Sn2SrBa3O8 in Cm, No. 8 was studied in PBE0, where its computed E_gap equals 5.14 eV.
Within GGA-PBEsol, Al2Ba3Ge4 in C2/m, No. 12 is found to have a formation energy from the elements of -0.54 eV atom⁻¹.